Simulation summary

According to hybrid DFT (HSE06), Er on In's site in bixbyite In2O3 (Ia-3) (on the 24d site with 6 O neighbours at a mean 2.19 Å) (remark: this charge state isn't settled) has a distance from the Er atom to its nearest neighbour, O (charge +2) of 2.19 Å, a displacement of the Er atom from the lattice site (charge +2) of 0.20 Å, a distance from the Er atom to its nearest neighbour, O (charge 0) of 2.20 Å and a displacement of the Er atom from the lattice site (charge 0) of 0.01 Å.

According to hybrid DFT (HSE06), Mg-site Er (Er_{Mg}) in B1 MgO has a distance from the Er atom to its nearest neighbour, O (charge +1) of 2.18 Å and a displacement of the Er atom from the lattice site (charge +1) of 0.00 Å.